Computed values

| crystal | symmetry | system | method | remark | result |
|---|---|---|---|---|---|
| C | Fd-3m | Si(C)-C(i) pair, charge +1, spin 1/2, about Cs symmetry, nucleus: C with 3 C at 1.30 to 1.44 Å, part of the defect and with the most spin | HSE06 | - | ¹³C Fermi contact term a 150 MHz; ¹³C anisotropic hyperfine parameter b (A∥ = a + 2b) 69.4 MHz; site spin magnetisation (Voronoi-cell integration) 0.592 electrons; net s-electron spin within the atom's projector augmented-wave sphere 0.032 electrons; p-orbital spin population in the atom's PAW sphere 0.374 electrons |
| 4H-SiC | P63mc | Si on C's site next to interstitial C, 4H polytype, charge +1, spin 1/2, on the quasi-cubic site of C, about Cs symmetry, nucleus: C with 4 Si at 1.85 to 1.89 Å, 3.97 Å from the atom with the most spin, mean of 2 alike | PBEsol on HSE06 geometries | this charge is never the stable one | ¹³C Fermi contact term a 9.57 MHz; ¹³C anisotropic hyperfine parameter b (A∥ = a + 2b) 1.70 MHz; site spin magnetisation (Voronoi-cell integration) 0.016 electrons |